| crystal | space group | case | functional | remark | result |
|---|---|---|---|---|---|
| monoclinic KMgAgSe2 | C2/m | Zn replacing Mg, 1/6 substitution | DFT (r2SCAN) | - | lattice parameter along the a axis 6.176 Å; cell parameter along the b axis 14.16 Å; unit cell dimension c 6.304 Å; doped-site bond distance d_avg, averaged over the 4 nearest neighbours 2.509 Å; relative change in volume per atom -0.612 % |
| Fe7Ni2 | - | (0001) film, about 7 Å thick ({111} on the underlying cubic axes), with Mn for the outermost Fe | DFT (LDA) | - | E_vac − EF 4.0 eV |
| V2MoMn | - | (110) film, about 8 Å thick, with Fe for the outermost Mn | optB86b-vdW | - | total magnetic moment per atom 0.1 Bohr magnetons per atom |
| monoclinic Ag2Ga2STe3 | C2 | neutral S-on-Te antisite defect (site 1 of 2), relative to the pure elements, supercell of 32 atoms | r2SCAN+D3(BJ)-ATM | - | ΔEf -0.5 eV |
| orthorhombic Zr5Ga2Sb | Fmmm | neutral Ga self-interstitial, supercell of 32 atoms | r2SCAN-L | - | N(E) within ~0.4 eV of EF 0.967 states/eV per atom |
| Cu3AlTe4 | I-42m | - | DFT (r2SCAN) | - | mean atomic volume 26 A^3/atom |
| K2BaCuN6O12 | Fmmm | neutral Ba-on-K antisite, 44-atom cell | PBEsol+DMFT | - | maximum dynamically screened moment of a d shell in the paramagnetic state 0.173 μ_B; maximum instantaneous local moment of a d shell 0.440 μ_B |
| tetragonal Rb2PtBr2I4 | I4/mmm | - | SG4 | - | calculated widest DOS gap near the Fermi level EF 0.406 eV; calculated E_gap (HOMO-LUMO) 0.406 eV |
| triclinic RuAgO4(010) surface | P-1 | t_film = 14.4 Å | DFT (r2SCAN) | - | mean nearest-neighbour distance 1.807 Å; geometric slab thickness excluding atomic radii 13.52 Å; shortest interatomic contact 1.397 Å |
| Cu2Sb2Se5 | - | neutral Se-on-Cu antisite in a sheet, 36-atom cell | hybrid DFT (HSE06) | doubtful | E_vac − EF 5.9 eV |
| orthorhombic TiSnSi2O8 | Pmmm | - | DFT (r2SCAN) | - | calculated bandgap energy 1.7 eV |
| monoclinic Ag3In2Sn2(001) surface | C2/m | t_film = 9.6 Å | rev-vdW-DF2 | doubtful: it includes the strain energy of another functional's geometry | surface energy 0.5 J m⁻² |